Computed values

r²SCAN shifted to the HSE06 gap predicts that K2MgNp3O12 (C2/m, no. 12) has a long-wavelength refractive index of 1.95, an ε_inf of 3.80, an index of refraction at 589 nm of 2.02, a birefringence Δn at long wavelengths of 0.082, a birefringence Δn at 589 nm of 0.124 and an Abbe's number of 17.